formula  system  method  remark  ¹⁷O C_Q [MHz]
a-InGaZnO4 model prepared by cooling at 3 K/ps  O atom (bonded to 1 Ga and 2 Zn at 1.81 to 1.89 Å), non-defective cell, melt-quench realization 4  r2SCAN with semicore states  such values missed their lab check; a learned potential made the glass  4.55